cubic BN (F-43m) with Ge on 3.12% of the N sites (2.7×10²¹ cm⁻³), periodic array of neutral dopants, at the undoped r2SCAN lattice, site symmetry 3m, no spin-orbit coupling by HSE06 on r2SCAN geometries (remark: not checked against measurements; another form is close in energy, and other methods may prefer it) -> shift on doping of the fourth-lowest level into which the valence band edge splits (majority spin) 1.843 eV, spectral weight of the fourth-lowest level into which the valence band edge splits (majority spin) 14 %